DFT results

Task: estimate the r2SCAN+SOC result for a neutral Hf vacancy in HfWN in P3m1 (27-atom cell, from the pure elements).
Answer: formation energy 2.82 eV

Task: estimate the optB86b-vdW result for a neutral N interstitial in CeFe4As12 in Im-3 (34-atom cell, from the pure elements) (remark: doubtful: it includes the strain energy of another functional's geometry).
Answer: formation energy 2.38 eV

Task: estimate the r2SCAN+rVV10 result for a neutral oxygen monovacancy (V(O)) in orthorhombic YSO in Cmce (36-atom cell, μ_i = μ_i(pure element)).
Answer: formation energy 6.97 eV

Q: What does MACE-MPA-0 (machine-learned potential) give for a neutral tantalum monovacancy (V(Ta)) in hexagonal Mn3Ta2Ge in P63/mmc (36-atom cell, μ_i = μ_i(pure element))?
A: The formation energy is 3.21 eV.

Task: estimate the DFT (PBEsol) result for a neutral silicon monovacancy (V(Si)) in trigonal K2SiH6 (54-atom cell, μ_i = μ_i(pure element)).
Answer: formation energy 1.84 eV

Task: estimate the r2SCAN meta-GGA result for a neutral Ga-on-P antisite (site 6 of 6) in Ga2Al2P3As in P1 (32-atom cell, from the pure elements) (remark: doubtful).
Answer: formation energy 3.78 eV

Q: What does r2SCAN+SOC give for the neutral boron self-interstitial (B(i)) in trigonal AuPd3YB in P-31m (36-atom cell, μ_i = μ_i(pure element)) (remark: doubtful: it includes the strain energy of another functional's geometry)?
A: The formation energy is 1.76 eV.

Q: What does HSE06 hybrid DFT give for neutral interstitial hydrogen (H(i)) in cubic ScLa3O in Pm-3m (35-atom cell, μ_i = μ_i(pure element)) (remark: doubtful: it includes the strain energy of another functional's geometry)?
A: The formation energy is -0.71 eV.